Compound; Space group; System; Method; Calculated minimum direct band gap [eV]
Na2Ba2UO2S4; P-1; +4.5% biaxial strain in the (001) plane, other dimensions held; EV93; 1.381